When Pb replacing In (Pb_In) in La₃InO₆ (Cmc2₁) (1 out of 4) is calculated with DD-PBE0, the theoretical ε(lowest unoccupied) − ε(highest occupied) is 2.098 eV, the net spin magnetic moment per cell is 1 μB and the largest local spin magnetic moment μ_spin is 0.290 μB.
When FeCo7Ni2 (P3m1) is calculated with DFT-r2SCAN, the lattice parameter along the a axis is 2.476 angstrom and the unit-cell parameter c is 20.28 angstrom.
When Ti4O5 (I4/m) is calculated with DFT-PBEsol, the mean density of states in a window of roughly ±0.4 eV centred on E_F is 0.469 states/eV per atom.
When Ta substituting for Sr (site 1 of 2) in Sr3Fe2CoO9 (P-3m1) (1 in 9) is calculated with DFT-r2SCAN, the spin polarisation near the Fermi level is -20.04 %, the net spin magnetic moment per cell is 24.64 μB and the largest local spin magnetic moment μ_spin is 3.168 μB.